[WC] (101)-oriented FeMn surface in P4/mmm, slab thickness = 5.9 Å (remark: doubtful): computed bandgap = 0.0 eV